{"compound": "tetragonal Ba2TiSnO6", "space_group": "P4/mmm", "system": "P4/mmm order with 33% unlike pairs", "method": "PET-OMat-S+D3(BJ) (machine-learned potential)", "volume [Å³ per atom]": 14}